Simulation summary

According to ωB97M-V/SMD//B3LYP-D4 with no outer waters, [Mn(C$_2$O$_4$)$_2$(H$_2$O)$_2$]²⁻ in aqueous solution (distorted octahedral, sextet, ligand bound by 4 carboxyl O; ligand, in any protonation state: oxalate) has a partial charge on Mn from IAO population analysis of 1.43 e, a mean intrinsic atomic orbital charge per oxalate ligand of -1.78 e, an average net charge per water ligand from IAO population analysis of 0.07 e, a max q$_{IAO}$(H) of 0.428 e and an integrated spin density on Mn of 4.78.
According to hybrid DFT (HSE06), interstitial H near the interface of orthorhombic Hf0.5Zr0.5O2(100) on amorphous Al2O3 (3.5 Å into the amorphous Al2O3 from interface 1, bonded to 1 O at charge +1, bonded to 2 Al at charge -1) (remark: one site in one model; this method missed its lab check) has a Fermi-contact term A$_{iso}$ for H-1, atom of highest spin density, q = 0 of 1039.5 MHz.